Calculated properties

According to PBEsol-1/2, HgAl2S4 [Fd-3m] has a PBEsol-1/2 lowest direct band gap minus fundamental band gap of 0.00 eV. According to PBEsol-1/2, orthorhombic magnesium orthostannate (Mg2SnO4) [Cmc21, no. 36] has a PBEsol-1/2 lowest direct band gap minus fundamental band gap of 0.10 eV.